First-principles data

Q: What does HSE03 give for a neutral missing Se atom (site 4 of 6) in a sheet of BiSb3Se6 (20 atoms per supercell)?
A: The total spin magnetic moment of the cell is 0.000 μ_B and the largest atomic spin magnetic moment is 0.000 μ_B.